Calculated properties

When the neutral H interstitial in monoclinic Ti3Ni4Ge2Si2 (C2/m) (supercell of 33 atoms) is calculated with HSE06, the computed gap between the highest occupied and lowest unoccupied levels is 0.000 eV.
When B on the Si site (site 3 of 9) in monoclinic ordered Sn0.4375Si0.5625 (Cm) (1 out of 27) is calculated with r2SCAN, the computed gap between the highest occupied and lowest unoccupied levels is 0.000 eV.
We ran PBEsol on trigonal HgZn2S2Se (P3m1) and found that its computed gap between the highest occupied and lowest unoccupied levels is 0.000 eV.
We ran SG4 on Al substituting for In (site 2 of 3) in In3Ga5P7Sb (Pm) (1 in 6) and found that its computed gap between the highest occupied and lowest unoccupied levels is 0.000 eV.
We ran r2SCAN on P on the C site (4-fold site) in rhombohedral Al6C3N2 (R-3m) (1 out of 12) and found that its computed gap between the highest occupied and lowest unoccupied levels is 0.000 eV.
When a neutral In interstitial in In4AlSb5 (I-4) (40-atom cell) is calculated with HSE06, the computed gap between the highest occupied and lowest unoccupied levels is 0.000 eV.
When Se on the As site (next to 4 Ga) in monoclinic InGa2AsSb2 (Pm) (1 out of 4) is calculated with PBEsol, the computed gap between the highest occupied and lowest unoccupied levels is 0.000 eV.
We ran HSE06 on a neutral Ga antisite on the Sb site (site 6 of 7) in monoclinic In3Ga3AlSb7 (Cm) (supercell of 42 atoms) and found that its computed gap between the highest occupied and lowest unoccupied levels is 0.000 eV.
When As on the Se site (site 2 of 2) in tetragonal LaCu2BiO2Se2 (P4mm) (1 out of 8) is calculated with B1WC, the computed gap between the highest occupied and lowest unoccupied levels is 0.000 eV and the largest local spin magnetic moment μ_spin is 0.122 Bohr magnetons.
When Te on the S site (site 3 of 3) in tetragonal Ba3Ti2S7 (I4/mmm) (1 out of 14) is calculated with HSE06 (remark: doubtful: the run may have ended in a false, metastable or unconverged electronic or spin state), the computed gap between the highest occupied and lowest unoccupied levels is 0.132 eV.
When a neutral H interstitial in KCdSbCl6 (P312) (27-atom cell) is calculated with optB88-vdW, the computed gap between the highest occupied and lowest unoccupied levels is 0.777 eV.
When Ge on the Sb site in Th3P4-type Th3Sb4 (1 out of 16) is calculated with PBEsol, the computed gap between the highest occupied and lowest unoccupied levels is 0.000 eV.
When a neutral Se antisite on the Bi site in tetragonal MnBi2Se4 (I41/amd) (supercell of 28 atoms) is calculated with HSE06, the computed gap between the highest occupied and lowest unoccupied levels is 0.421 eV and the largest local spin magnetic moment μ_spin is 4.434 Bohr magnetons.
When a neutral Ni vacancy defect (site 1 of 2) in rhombohedral RhFeNi2O6 (R3) (supercell of 40 atoms) is calculated with PBEsol (remark: doubtful), the computed gap between the highest occupied and lowest unoccupied levels is 0.000 eV.
When a neutral native F interstitial in trigonal InMnVF6 (P312) (supercell of 27 atoms) is calculated with PBE0, the computed gap between the highest occupied and lowest unoccupied levels is 0.702 eV, the total magnetic moment per cell is 20 Bohr magnetons and the largest local spin magnetic moment μ_spin is 4.439 Bohr magnetons.
We ran DSH on a neutral Ti vacancy defect (site 1 of 2) in tetragonal ordered Zr0.25Ti0.75O2 (P-4m2) (supercell of 48 atoms) and found that its computed gap between the highest occupied and lowest unoccupied levels is 1.450 eV, its total magnetic moment per cell is 4 Bohr magnetons and its largest local spin magnetic moment μ_spin is 0.866 Bohr magnetons.
When Ge on the P site in trigonal ordered Ba0.5Sr0.5AgP (P-3m1) (1 out of 8) is calculated with EV93 (remark: doubtful: the moment doesn't fit the electron count, so bands are partly filled on this k-mesh), the computed gap between the highest occupied and lowest unoccupied levels is 0.000 eV.
When K on the Mo site in molybdenite (MoS2) (P63/mmc) (1 out of 8) is calculated with HSE06+D3(BJ), the computed gap between the highest occupied and lowest unoccupied levels is 0.000 eV.
We ran r2SCAN+rVV10 on a neutral I-on-Pb antisite in CsPbI3 (Cmcm) (30-atom cell) and found that its computed gap between the highest occupied and lowest unoccupied levels is 0.000 eV.
We ran r2SCAN on Hg on the Al site in cubic Mn2CoAl (F-43m) (1 out of 8) and found that its computed gap between the highest occupied and lowest unoccupied levels is 0.000 eV.
When Pt substituting for Ga in zinc-blende GaN (F-43m) (1 in 27) is calculated with PBEsol, the computed gap between the highest occupied and lowest unoccupied levels is 0.117 eV.
When Te on the Mg site (12-fold site) in monoclinic MgB7 (C2/m) (1 out of 8) is calculated with r2SCAN (remark: doubtful), the computed gap between the highest occupied and lowest unoccupied levels is 0.088 eV.
We ran r2SCAN on Ru on the W site in scheelite-type BaWO4 (I41/a) (dopant: Ru, 10%) and found that its computed gap between the highest occupied and lowest unoccupied levels is 1.366 eV.
We ran HSE06 on Cu2ZnSnSe4 (I-42m) and found that its computed gap between the highest occupied and lowest unoccupied levels is 0.640 eV.
We ran vdW-DF2 on W on the Nb site (13-fold site) in a sheet of Nb2Se (1 out of 16) and found that its computed gap between the highest occupied and lowest unoccupied levels is 0.000 eV.
We ran PBEsol on Co on the Cu site in tetragonal CuInSiTe4 (I-4) (1 out of 5) and found that its computed gap between the highest occupied and lowest unoccupied levels is 0.000 eV.
We ran PBEsol on W on the vanadium site in monoclinic ScAgV2O7 (C2) (1 out of 6) and found that its computed gap between the highest occupied and lowest unoccupied levels is 0.000 eV.
We ran rVV10 on Y on the In site (site 1 of 2) in ε-InSe (P-6m2) (dopant: Y, 6.25%) and found that its computed gap between the highest occupied and lowest unoccupied levels is 0.020 eV.
We ran HSE12 on a neutral B vacancy defect (site 2 of 3) in monoclinic Al2B5N7 (Cm) (supercell of 42 atoms) and found that its computed gap between the highest occupied and lowest unoccupied levels is 2.097 eV, its total magnetic moment per cell is 1 Bohr magnetons and its largest local spin magnetic moment μ_spin is 0.526 Bohr magnetons.
When triclinic ordered In0.875Ga0.125P0.375As0.625 (P1) is calculated with rev-vdW-DF2, the computed gap between the highest occupied and lowest unoccupied levels is 0.032 eV.
We ran LDA on Zr substituting for Pt (site 1 of 3) in PtS (P42/m) (1 in 16) and found that its computed gap between the highest occupied and lowest unoccupied levels is 0.000 eV.
When a neutral H interstitial in In5AsSb4 (Cm) (30-atom cell) is calculated with r2SCAN, the computed gap between the highest occupied and lowest unoccupied levels is 0.000 eV.